Ca2AuO2Br (R-3m), (11-20) surface, 9.4 Å film / LDA / electron affinity: 2.37 eV
tetragonal Al4CaIrSi2 (P4/mmm, #123), neutral Ir_Al defect, vs. pure elements, 32 atoms/cell / OFR2 (remark: doubtful: it includes the strain energy of another functional's geometry) / formation energy E_f: 0.14 eV
orthorhombic CaHgP2Sr (010) (Cmc2_1, #36), 8.3 Å thick layer / HSE06 / calculated Eg: 1.02 eV
rhombohedral CuGaSr2 (11-20) (R3m, #160), 4.3 Å thick layer / r²SCAN / electron work function: 2.74 eV
cubic CMg6SiTe2 (Fm-3m, #225) / PBEsol / electron effective mass: 0.31 mₑ
rhombohedral BiTeY2 (R-3m, #166) / HSE06 (remark: doubtful: it includes the strain energy of another functional's geometry) / E_form: -1.36 eV/atom
TaMo6 (R-3), (11-20) surface, 17.6 Å film / HSE12 / density of states within about 0.2 eV of the Fermi energy: 0.447 states/eV per atom
triclinic As3Ga2In4Sb3 (P1, #1), neutral In_As defect (site 3 of 3), vs. pure elements, 36 atoms/cell / SCAN+rVV10 (remark: doubtful: it includes the strain energy of another functional's geometry) / formation energy E_f: 1.63 eV
AgAuHf, slab model of the (110) surface, approximately 8 Å thick / HSE06 / density of states within about 0.2 eV of the Fermi energy: 0.405 states/eV per atom
monoclinic ordered Sn0.3125Ge0.6875 (Pm, #6), Si_Sn defect (site 5 of 5), 1-in-10 replacement / LDA / calculated HOMO-LUMO gap: 0.000 eV
trigonal CN5V2W4 (P3m1, #156) / HSE06 / density of states within about 0.4 eV of the Fermi energy: 0.289 states/eV per atom
orthorhombic GaRu2V2 (010) (Cmcm, #63), 10.6 Å thick layer / HISS / calculated Eg: 0.00 eV